First-principles data

| Compound | System | Functional | Remark | Absolute VBM position (referenced to the vacuum above) [eV] | Conduction band minimum relative to the top vacuum level [eV] |
|---|---|---|---|---|---|
| ZrS2-supported PtSSe layer (S-Pt-Se upward) in AbC AcB registry | anion positions in capital letters, lowest plane first, strained to remove the lattice mismatch | rev-vdW-DF2 | not checked against measurements | -5.588 | -4.864 |